Simulation summary

Task: estimate the HSE06 result for a (110)-oriented film of ordered MgZr0.5Ti0.5 (~8 Å thick).
Answer: calculated band-gap energy 0.00 eV

Task: estimate the HSE06 result for the (101) surface of ScV2Ga4 (space group I4/mmm) (16.0 Å film).
Answer: calculated band-gap energy 0.00 eV

Q: What does HSE06 give for Mn2Rh3Ge(11-20) surface (space group P-3m1) (thickness t = 4.2 Å)?
A: The calculated band-gap energy is 0.00 eV.

Task: estimate the HISS result for TaW5Mo(100) surface (space group Fmm2) (thickness t = 7.9 Å).
Answer: calculated band-gap energy 0.00 eV